{"formula": "tetragonal germanium oxide", "case": "ruthenium substituting for germanium (Ru(Ge)), charge 0, spin 1, about D2h symmetry, nucleus: Ge with 6 O at 1.86 to 1.92 Å, 2.91 Å from the atom with the most spin, mean of 2 alike", "xc": "r2SCAN on HSE06 geometries", "⁷³Ge NQCC (eQV_zz/h) [MHz]": -21.7, "Voronoi spin population of the atom [electrons]": -0.003}